Computed values

RuCo in R-3m by PBE (remark: not the ground state) -> formation energy 0.19 eV per atom